DFT results

Within harmonic transition-state theory on rev-vdW-DF2, the reaction Ti(NH3)CpCl* → TiCpCl* + NH3* on N/Ti-terminated TiN(100) (remark: this method missed its lab check on barriers) is found to have a log10 of the forward rate constant in s⁻¹ (200 °C) of 12.0, a log10 of the forward rate constant in s⁻¹ (300 °C) of 12.2, a log10 of the forward rate constant in s⁻¹ (400 °C) of 12.3 and a log10 of the backward rate constant in s⁻¹ (300 °C, per site at unit coverages) of 9.4. MoS2 (molybdenum(IV) sulfide) [P6_3/mmc, #194] (2H polytype, in tension along [10-10], other stresses relaxed) was studied in r2SCAN+rVV10, where its strain energy (at 15% tensile strain) equals 201.2 meV/atom, its strain energy (at 17.5% tensile strain) equals 260.4 meV/atom, its strain energy (at 20% tensile strain) equals 323.4 meV/atom, its strain energy (at 22.5% tensile strain) equals 389.1 meV/atom, its strain energy (at 25% tensile strain) equals 456.1 meV/atom and its strain energy (at 27.5% tensile strain) equals 523.1 meV/atom. Within optB86b-vdW on r2SCAN geometries, iridium incorporated on the silicon sublattice (Ir_Si) in ZrSi2 (zirconium disilicide) [Cmcm, #63] (the lowest of the inequivalent sites, rich limits set by the pure elements or spontaneous vacancies, ignoring other compounds) (remark: not checked against measurements) is found to have a solution energy (Zr-rich, Ir from bulk Ir) of -1.13 eV and a solution energy (Si-rich, Ir from bulk Ir) of -0.12 eV. The nitrogen–vacancy complex (N_O–V_La) in hexagonal lanthanum(III) oxide (charge +1, at a 4-fold site of O, C1 symmetry, local vibrational mode: the 3rd highest of 3) was studied in HSE06 at r2SCAN's lattice (remark: its lab check passed, but had no case like this), where its harmonic wavenumber equals 694 cm-1. An O atom (bonded to 3 In at 2.06 to 2.33 Å; 2.1 Å from the defect's centre; 2.5 Å into the amorphous InGaZn4O7 from the interface) at an O vacancy (charge +2; 1.4 Å into the amorphous InGaZn4O7 from the interface) in a stack of amorphous Al2O3/amorphous InGaZn4O7 heterostructure was studied in HSE06 ΔSCF (remark: atoms' shifts narrowly missed their lab check; one small model of the interface), where its core-level O 1s binding-energy shift (relative to the mean line inside the amorphous InGaZn4O7 without the defect) equals 0.32 eV. Within HSE06 on r2SCAN geometries, an O atom (bonded to 2 In and 2 Zn; 3.00 Å from the defect) at interstitial H (charge -1; as H on metal; nearest metals Zn at 1.7 Å, Zn at 1.8 Å, Zn at 2.9 Å, Zn at 2.9 Å and In at 3.1 Å) in In-Ga-Zn oxide (amorphous, 5:1:6 metal atomic ratio) (remark: such values missed their lab check; a learned potential made the glass; usually not the lowest form at this charge; the sign means little, as η is near 1) is found to have a quadrupole coupling C_Q of ¹⁷O of 2.86 MHz. An O atom (bonded to 3 Ga; 3.26 Å from the defect) at an O vacancy holding one H (charge +1; as H on metal; the missing O was bonded to 1 In and 2 Ga; nearest metals Ga at 1.7 Å, In at 2.2 Å, Ga at 2.4 Å, In at 3.2 Å and Ga at 3.6 Å) in amorphous InGaO_x (In/Ga = 1/2) was studied in r²SCAN (remark: not checked against measurements; a learned potential made the glass; without the cell's charged background, about 0.2 eV higher per unit of positive charge; with the core hole its sign may differ), where its initial-state O 1s binding-energy shift (relative to its element's mean in the defect-free film) equals 0.78 eV and its initial-state O 1s binding-energy shift (relative to the same atom without the defect) equals 0.23 eV. Within r2SCAN+rVV10, monoclinic (P21/c) Hf0.5Zr0.5O2 with Al on 6.25% of the cation sites, Ti on 3.12% of the cation sites and compensating vacancies on 1.56% of the O sites (stress-free, one quasi-random Zr15Hf14Al2TiO63 cell) is found to have a mean Born effective charge of Al of 3.31 e, a mean Born effective charge of Hf of 5.15 e, a mean Born effective charge of Zr of 5.21 e, a mean Born effective charge of Ti of 5.18 e and a mean Born effective charge of O of -2.57 e. Within PBEsol on r2SCAN geometries, interstitial Li in amorphous TeO2 (charge +1, Fermi level at mid-gap, mean over cells' lowest sites) (remark: not checked against measurements; a learned potential made the glass) is found to have a solution energy (against bulk Li) of -2.80 eV and a solution energy (against a free Li atom) of -4.48 eV. Within r²SCAN, the boron–vacancy pair (B_C–V_C) in diamond (carbon) (net spin 1 μB at charge 0 and 2 μB at charge -1) (remark: such values missed their lab check) is found to have an emission width at 0 K (electron capture at charge 0) of 0.23 eV and an emission width at 0 K (hole capture at charge -1) of 0.22 eV. the reaction Mo(C6H6)2* → Mo(cyclo[CCHCHCHCHCH])(C6H6)* + H* on Mo(321) precovered with 10.8 H per nm² (1.67 nm² cell) was studied in rev-vdW-DF2 (remark: this method missed its lab check on clean surfaces' barriers; an adsorbate's ring lies on the surface, and has nearly left its metal), where its activation barrier from the adsorbed reactant equals 0.57 eV. The strontium–hydrogen complex (Sr_Hf–H_i) in HfO2 (hafnium dioxide) [Pca2_1, #29] (charge 0, spin 1/2, about C1 symmetry, nucleus: O with 1 O at 2.06 Å, 2 Hf at 2.08 to 2.09 Å and 1 Sr at 2.32 Å, with the most spin) was studied in HSE06 (remark: this charge is never the stable one; the electron may be partly the host's own), where its net p spin on the atom (in its PAW sphere) equals 0.510 electrons.